Calculated properties

polar orthorhombic (Pca21) Hf0.5Zr0.5O2 with Si on 6.25% of the cation sites and uncompensated vacancies on 1.56% of the O sites, stress-free, one quasi-random Hf15Zr15Si2O63 cell, uniform polarization reversal through the tetragonal structure by DFT-LDA (remark: the same calculation in r2SCAN+rVV10 missed its lab check; the tetragonal structure is distorted; real films switch at far lower fields) => E_c,int from the path's maximum slope, forward direction 31.3 MV/cm, intrinsic E_c from the steepest slope of the path (backward) 6.0 MV/cm
Ba-doped polar orthorhombic ZrO₂ (Pca2₁) with Ba on 6.25% of cation sites and charge-compensating vacancies on 3.12% of O sites, (001)-oriented film at 0% epitaxial strain, biaxial, one Zr₃₀Ba₂O₆₂ special quasirandom structure, uniform switching through the Pbcm phase, oxygen ions passing through the cation planes by r²SCAN (remark: the same calculation in r2SCAN+rVV10 missed its lab check; real films switch at far lower fields) => E_c,int from the path's maximum slope, forward direction 15.4 MV/cm, intrinsic E_c from the steepest slope of the path (backward) 15.2 MV/cm
wz-GaN:Ca,Si with 8.33% Ca and 8.33% Si as percentages of all cation sites, film orientation (0001), biaxial strain +2%, one Ga₄₀Ca₄Si₄N₄₈ SQS, switching path: uniform, via layered hexagonal by GGA-PBEsol (remark: the same calculation in r2SCAN+rVV10 missed its lab check; real films switch at far lower fields) => E_c,int from the path's maximum slope, forward direction 33.7 MV/cm, intrinsic E_c from the steepest slope of the path (backward) 32.4 MV/cm
oxygen-doped wurtzite Al₀.₇₅Sc₀.₂₅N (6.25% of the anion sites) with 2.08% compensating cation vacancies, film orientation (0001), biaxial strain -3%, one Al₃₅Sc₁₂N₄₅O₃ SQS, switching path: uniform, via layered hexagonal by GGA-PBEsol (remark: the same calculation in r2SCAN+rVV10 missed its lab check; real films switch at far lower fields) => E_c,int from the path's maximum slope, forward direction 37.1 MV/cm, intrinsic E_c from the steepest slope of the path (backward) 37.1 MV/cm